crystal & case & functional & result \\
\hline
hydroxylated anatase TiO2(001), with 4.7 terminal OH per nm² & reaction O-H* + TiF4 → O-TiF3* + HF (first ligand exchange), 1.28 nm² cell & r2SCAN+rVV10 & r(Ti-O), bond formed, in the product geometry 1.87 angstrom \\
hydroxylated monoclinic ZrO2(001), with 7.5 bridging OH per nm² & reaction O-TiCl3* + H2O → O-TiCl2(OH)* + HCl (co-reactant's ligand exchange; following O-H* + TiCl4 → O-TiCl3* + HCl; the grafted Ti is bonded to two O and one OH of the surface), 1.07 nm² cell & r2SCAN+rVV10 & length of the new titanium–oxygen bond in the reaction product 2.01 angstrom; length of the new hydrogen–oxygen bond in the reaction product 0.96 angstrom \\